1. KCa3GaAl2Ge3O14 (space group Cm): the Bethe-Salpeter equation (on r2SCAN's bands) S1 exciton binding energy (BSE) 0.746 eV, ΔEST 253.6 meV, oscillator strength of the first bright exciton along its strongest polarization direction 1.4 per nm³, total oscillator strength per unit volume of the lowest-energy bright exciton 0.48 per nm³, offset above S1 of the lowest singlet exciton that is not optically dark 0.000 meV, energy separation from S1 to the first bright excitonic state 0.000 meV
2. Ba2RhCd (space group P21/m), (10-1) surface: r2SCAN surface energy per unit area 0.2 J m⁻²
3. Ca7ZrTi8N16 (space group P4mm): r2SCAN average volume per atom 13 Å³/atom
4. Sc3IrSe3 (space group Pm-3m, no. 221): HSE06 calculated smallest valence-to-conduction band separation at the same k-point 0.18 eV
5. MoRe4N3 (space group P-6m2): r2SCAN E_form -0.1 eV atom⁻¹
6. Hf4Zr6Rh9AuPb2Bi8 (space group P-4, no. 81): r2SCAN E_form -0.7 eV atom⁻¹
7. CePd6O8 (space group Immm, no. 71): r2SCAN E_form -1.1 eV atom⁻¹
8. Mg2InO2(BO3) (space group P2/m, no. 10): PBEsol calculated smallest valence-to-conduction band separation at the same k-point 1.14 eV